Computed values

Task: estimate the r2SCAN meta-GGA result for cubic Sn6SiO8 (space group F-43m, No. 216) (sheared by +3.38% between the [110] and [001] axes).
Answer: mean nearest-neighbour distance 1.934 Å, min. O–1NN distance 1.631 Å and first-shell O bond distance (max.) 2.105 Å